* molybdenum disilicide in I4/mmm, off-stoichiometric, +0.2 at.% Mo: PBEsol + transition-state theory with r2SCAN vibrations (remark: the same calculation in r2SCAN missed its lab check on diffusion in compounds; may not be converged with the cell's size; a lower path may exist) Arrhenius activation energy of the basal-plane mass-transport diffusion coefficient of Mo (not the tracer coefficient) at 300 °C 1.25 eV, log10 of the mass-transport (not tracer) diffusion coefficient of Mo in cm²/s at 100 °C in the basal plane -21.8, log10 of the mass-transport (not tracer) diffusion coefficient of Mo in cm²/s at 300 °C in the basal plane -15.9, log10 of the mass-transport (not tracer) diffusion coefficient of Mo in cm²/s at 400 °C in the basal plane -14.2